Computed values

- triclinic MgGa2TeSe3 [P1, triclinic]: rev-vdW-DF2 electron effective mass 0.17 electron masses
- orthorhombic Ag2HgGeSe2Te2 [Fmm2, orthorhombic], uniaxially strained by +3% along [100]: r²SCAN+D3(BJ)-ATM volume 29.2 Å³ per atom
- half-Heusler ZrPdGe: PET-OMAD-S (machine-learned potential) volume 18.8 Å³ per atom
- cubic CdCoNiPb [F-43m, cubic]: LDA density of states within about 0.2 eV of the Fermi level 0.921 states/eV per atom, mean Fermi velocity 3.464 10⁵ m/s, spin polarisation near the Fermi level -10.53 %, largest spin moment on one atom 0.176 μB